Crystal, Space group, System, Method, Result
Nb3HfN4, R-3m, -, vdW-DF-cx, density of states within about 0.2 eV of the Fermi level 0.395 states/eV per atom
Re2Ta, I4/mmm, -, PW91, density of states within about 0.2 eV of the Fermi level 0.675 states/eV per atom; mean Fermi velocity 6.423 10⁵ m/s
Pb2PdO3, Immm, -, DFT (PBE), density of states within about 0.2 eV of the Fermi level 0.152 states/eV per atom
GeTiCSn, Pmm2, in the unit cell of GeSiCSn, LAK, density of states within about 0.2 eV of the Fermi level 0.367 states/eV per atom; mean Fermi velocity 6.287 10⁵ m/s